Computed values

* Pt2Sn3 (P63/mmc): r2SCAN g(EF) 0.30 per eV per atom
* La4PdPt3 (Pmm2, no. 25): r2SCAN g(EF) 0.73 per eV per atom
* Hf4NiPt3 (Pm): r2SCAN g(EF) 0.64 per eV per atom
* La8IrZn2 (C2/m, no. 12): r2SCAN g(EF) 0.84 per eV per atom
* ordered YIn0.8Al0.2 (P4/mmm, no. 123): r2SCAN g(EF) 0.43 per eV per atom
* Ti3NbC (C2/m, no. 12): r2SCAN g(EF) 0.82 per eV per atom
* NbCo2Ir (P4/mmm): r2SCAN g(EF) 0.56 per eV per atom
* La4Cu3Si (Pmm2, no. 25): r2SCAN g(EF) 0.84 per eV per atom